crystal & symmetry & method & result \\
\hline
Hf₂RhIrAs₂ & Pm, no. 6 & r²SCAN shifted to the HSE06 gap & refractive index extrapolated to infinite wavelength 4.02; ε_∞ 16.2; index of refraction at 589 nm 4.24; long-wavelength birefringence 0.009; double refraction for 589 nm light 0.017; photon energy at which the direct absorption coefficient reaches 1 μm⁻¹ 0.61 eV \\
C₁₄H₈Se₂ & P2₁/c, no. 14 & r²SCAN+rVV10 & elastic modulus c11 33.8 GPa; elastic modulus c12 6.1 GPa; elastic modulus c13 6.2 GPa; elastic modulus c22 14.8 GPa; elastic modulus c23 10.3 GPa; elastic modulus c33 12.5 GPa \\
PuCu₂P₂ & P3̄m1, no. 164 & DFT-r2SCAN & density of states at the Fermi level with spin-orbit coupling 0.85 per eV per atom \\
Fr₄CmO₄ & C2/m, no. 12 & r²SCAN+rVV10 & minimum Cm–O interatomic distance 2.09 Å; minimum francium–oxygen bond distance d_min 2.77 Å \\
Ga3AlP4 & I-42m & r²SCAN + spin-orbit coupling & band gap E_g including spin-orbit coupling (r2SCAN) 1.86 eV \\
MgCu₆Al₆ & Immm, no. 71 & DFT-r2SCAN & hyperbolic bandwidth 0.00 eV; absorptive part ε_2 of the interband dielectric function averaged from 800 to 2500 nm 57 \\
Sr2Mg6Sn3 & P-62m & DFT-r2SCAN & density of states at the Fermi level with spin-orbit coupling 0.28 per eV per atom \\
SrTaIr₂Al & I4̄m2, no. 119 & DFT-r2SCAN & interband part of Im ε(ω) at a photon energy of 0.5 eV 53; interband part of Im ε(ω) at a photon energy of 0.75 eV 39; interband part of Im ε(ω) at a photon energy of 1 eV 27; interband part of Im ε(ω) at a photon energy of 1.25 eV 23; interband part of Im ε(ω) at a photon energy of 1.5 eV 16; interband part of Im ε(ω) at a photon energy of 2 eV 19 \\
La2Ir2Pt2P3 & I-4m2 & DFT-r2SCAN & real permittivity ε′ at 633 nm 6.3; ε_2 at 633 nm 15 \\
GaVI₄ & P2/m, no. 10 & DFT-HSE06 & computed E_g 0.1 eV \\
Mg₃MoO₆ & R3̄, no. 148 & DFT-r2SCAN & B/G 2.03; longitudinal sound velocity v_L 7.71 km s⁻¹; shear sound velocity 4.20 km s⁻¹; average sound velocity 4.68 km s⁻¹; Debye temperature θ_D 631 K; minimum lattice thermal conductivity κ_min 1.8 W/(m·K) \\
chalcopyrite ZnSnN₂ & - & DFT-r2SCAN & electron effective mass in the ab plane 0.064 mₑ; electron effective mass along c 0.067 mₑ \\
Ti₃MnFe₄ & P4/mmm, no. 123 & DFT-r2SCAN & magnetic moment 1.0 Bohr magnetons per atom \\
FeIn₂SbO₇ & Imma, no. 74 & r²SCAN+U & conduction-band density-of-states effective mass 0.26 mₑ; electron effective density of states (Nc) at 300 K 3.3e+18 per cm³; energy difference from the first conduction band to the next with the same spin 1.30 eV; m_h 3.3 mₑ; hole DOS effective mass 6.5 mₑ; effective density of states in the valence band at 300 K 4.2e+20 per cm³ \\
C₁₈H₁₀Cl₂N₂O & P1̄, no. 2 & r²SCAN+rVV10 & ⟨V_Bader⟩(C) 9.9 Å³; ⟨V_Bader⟩(H) 6.2 Å³; ⟨V_Bader⟩(O) 16.5 Å³; ⟨V_Bader⟩(N) 21.8 Å³; ⟨V_Bader⟩(Cl) 29.4 Å³ \\
V5Mn6Al & Immm & DFT-r2SCAN & minimum vanadium–manganese bond distance d_min 2.55 Å; minimum manganese–aluminum bond distance d_min 2.61 Å \\